Simulation summary

Interstitial cadmium diffusion in Mo2C [No. 60] (axes a < c < b) was studied in DFT-r2SCAN (remark: not checked against measurements), where its migration barrier E_m (∥ [001]) equals 0.56 eV, its barrier to long-range 3D migration equals 1.69 eV and its dissolution energy of Cd at the rate-limiting saddle point (reference: bulk cadmium) equals 8.17 eV.
diffusion of the interstitial F along the (114)[1-10] symmetric tilt grain boundary in C11b WSi2 was studied in DFT-PBEsol (remark: not checked against measurements; some host atoms leave their sites in the lowest form), where its [1-10] migration barrier equals 1.58 eV, its [22-1] migration barrier equals 1.59 eV, its lowest-direction migration energy relative to bulk equals 1.29 eV and its migration barrier in the easiest direction minus the bulk's, plus the segregation energy equals -2.01 eV.
Within DFT-PBEsol, diffusion of the Ni vacancy along the Σ5 (310)[001] symmetric tilt grain boundary in fluorite NiSi2 (remark: not checked against measurements) is found to have a [001] migration barrier of 1.58 eV, a [1-30] migration barrier of 2.47 eV, a lowest-direction migration energy relative to bulk of -0.57 eV and a migration barrier in the easiest direction minus the bulk's, plus the segregation energy of -1.44 eV.
Pt migration by the vacancy mechanism in CoSi2 [Fm-3m] (starting from Pt on Si's site and a vacancy of Si, whose lowest pair has Pt moved to Co's site) was studied in optB86b-vdW on r²SCAN geometries (remark: not checked against measurements; a structure wasn't relaxed in its final electronic state; an upper bound; activation energies built on it missed their lab check), where its barrier to long-range 3D migration equals 1.74 eV and its highest saddle-point energy for solute jumps, relative to the most stable solute–vacancy pair equals 1.67 eV.
Within optB86b-vdW on r²SCAN geometries, Li migration by the vacancy mechanism in NbSi2 [P6222] (on Si's site, paired with a vacancy of Si) (remark: not checked against measurements; activation energies built on it missed their lab check) is found to have a migration barrier E_m (∥ [001]) of 0.66 eV, an upper-bound activation energy for migration in three dimensions of 1.31 eV and a highest saddle-point energy for solute jumps, relative to the most stable solute–vacancy pair of 0.17 eV.